First-principles data

Formula & System & Theory & Remark & Ionization potential [eV] \\
\hline
WSSe & 2D form, two layers, parallel, Se over a hollow & r2SCAN & doubtful & 5.78 \\
molybdenum sulfide MoS$_2$ & 2D form, two layers, turned 180°, S over Mo & LDA & - & 5.50 \\
molybdenum telluride MoTe$_2$ & 2D form & rev-vdW-DF2 & - & 5.10 \\
WTe2 & sheet, two layers, turned 180°, Te over W & rev-vdW-DF2 & - & 4.87 \\